DFT results

We ran DFT-r2SCAN on MgCO3 (R32) and found that its highest piezoelectric coupling k² for thickness-longitudinal vibration is 0.7 %, its d33,max is 2.2 pC/N, its piezoelectric coefficient e33 along the direction of its maximum is 0.33 C/m2, its maximum longitudinal piezoelectric voltage coefficient is 31.3 mV m/N, its piezoelectric d coefficient for hydrostatic loading is 0.0 pC/N and its maximum shear-mode piezoelectric charge coefficient is 4.5 pC/N. We ran DFT-r2SCAN on Au2O3 (gold(III) oxide) (Fdd2) and found that its highest piezoelectric coupling k² for thickness-longitudinal vibration is 1.4 %, its d33,max is 3.8 pC/N, its piezoelectric coefficient e33 along the direction of its maximum is 0.42 C/m2, its maximum e31,f is 0.34 C/m2, its maximum longitudinal piezoelectric voltage coefficient is 43.5 mV m/N and its max. harvester FoM e31,f²/ε is 2.1 GPa. We ran DFT-r2SCAN on K2Pb2O3 (I213) and found that its highest piezoelectric coupling k² for thickness-longitudinal vibration is 0.0 %, its d33,max is 0.5 pC/N, its piezoelectric coefficient e33 along the direction of its maximum is 0.02 C/m2, its maximum e31,f is 0.02 C/m2, its maximum longitudinal piezoelectric voltage coefficient is 6.3 mV m/N and its max. harvester FoM e31,f²/ε is 0.0 GPa. We ran DFT-r2SCAN on Bi2ScInO6 (R3) and found that its highest piezoelectric coupling k² for thickness-longitudinal vibration is 39.5 %, its d33,max is 88.8 pC/N, its piezoelectric coefficient e33 along the direction of its maximum is 4.61 C/m2, its maximum e31,f is 5.26 C/m2, its maximum longitudinal piezoelectric voltage coefficient is 124.7 mV m/N and its max. harvester FoM e31,f²/ε is 47.5 GPa. When LiAlSiS4 (I-4) is calculated with DFT-r2SCAN, the highest piezoelectric coupling k² for thickness-longitudinal vibration is 0.7 %, the d33,max is 3.9 pC/N, the piezoelectric coefficient e33 along the direction of its maximum is 0.18 C/m2, the maximum longitudinal piezoelectric voltage coefficient is 65.0 mV m/N, the piezoelectric d coefficient for hydrostatic loading is 0.0 pC/N and the maximum shear-mode piezoelectric charge coefficient is 14.1 pC/N. We ran DFT-r2SCAN on Li3Al3SiCl16 (P-43n) and found that its highest piezoelectric coupling k² for thickness-longitudinal vibration is 0.5 %, its d33,max is 4.7 pC/N, its piezoelectric coefficient e33 along the direction of its maximum is 0.05 C/m2, its maximum e31,f is 0.04 C/m2, its maximum longitudinal piezoelectric voltage coefficient is 149.2 mV m/N and its max. harvester FoM e31,f²/ε is 0.1 GPa. When Na6As2S7 (R3) is calculated with DFT-r2SCAN, the highest piezoelectric coupling k² for thickness-longitudinal vibration is 4.1 %, the d33,max is 15.5 pC/N, the piezoelectric coefficient e33 along the direction of its maximum is 0.38 C/m2, the maximum e31,f is 0.38 C/m2, the maximum longitudinal piezoelectric voltage coefficient is 170.7 mV m/N and the max. harvester FoM e31,f²/ε is 1.7 GPa. We ran DFT-r2SCAN on CsNbB2O6 (Cm) and found that its highest piezoelectric coupling k² for thickness-longitudinal vibration is 30.0 %, its d33,max is 32.5 pC/N, its piezoelectric coefficient e33 along the direction of its maximum is 1.69 C/m2, its maximum e31,f is 1.20 C/m2, its maximum longitudinal piezoelectric voltage coefficient is 256.5 mV m/N and its max. harvester FoM e31,f²/ε is 12.9 GPa.